Simulation summary

We ran TASK on vacant O site near the boundary between non-crystalline ZrO2 and non-crystalline Al2O3 (0.1 Å into the amorphous Al2O3 from interface 1) (remark: one site in one model; one charge is only metastable; the defect moves or rebonds away from this site; the same calculation in HSE06 missed its lab check) and found that its transition level above valence band of amorphous ZrO2 (+1/-1) is 4.73 eV.